First-principles data

When Cd3ZnS2Te2 (Pmm2) is calculated with GGA-PBEsol, the formation energy from the elements is -0.49 eV/atom.
We ran r2SCAN+rVV10 on YSc3Pd4 (P4/mmm) (remark: doubtful: it includes the strain energy of another functional's geometry) and found that its formation energy from the elements is -0.90 eV/atom.
We ran r2SCAN+D3(BJ)-ATM on Zn2SnTe2Se2 (P2) and found that its formation energy from the elements is -0.48 eV/atom.
When Sr2MgAg (P4mm) is calculated with rVV10, the formation energy from the elements is -0.13 eV/atom.